Calculated properties

formula & symmetry & theory & mean atomic volume [Å^3/atom] \\
\hline
Mn2Ga3 & P4/m & r2SCAN & 14.4 \\